Simulation summary

[r2SCAN] Ni3Fe3Se5S3 (space group Cm): largest local moment = 3.38 μB, abs(P(EF)) = 63 %, energy by which FM order is favored over the best competing order = -44 meV per magnetic atom